Computed values

* SnO (#31): TASK m$_e$* 0.37 m_e
* TiW$_2$Mn (#129): r2SCAN-L average DOS within approximately ±0.4 eV of the Fermi level 0.585 states/eV per atom